Computed values

- FeAuTe4 (C2/m): r2SCAN + spin-orbit coupling MCA constant 0.92 MJ/m³, magnetic anisotropy energy (MAE) 0.88 meV per magnetic atom, anisotropy field 11 T, magnetic hardness parameter 5.30, theoretical maximum energy product 8 kJ/m³
- Pt(111)/PbI₂ monolayer contact: r2SCAN+rVV10 with HSE06 band edges (remark: this method failed a lab check: a barrier's change between two contacts, against spectra) Schottky barrier Φn 0.414 eV
- LaSb₃O₉ (Cmcm), W incorporated on the Sb sublattice (W_Sb), crystallographic site 8f, atomic coordinates (0, 0.38, 0.59): DD-RSH-CAM (remark: further charges may be stable) Ec − ε(0/+) 0.49 eV
- GaCo₃Y₂ (P6₃/mmc): r2SCAN + spin-orbit coupling MCA constant -0.51 MJ/m³, magnetic anisotropy energy (MAE) -0.11 meV per magnetic atom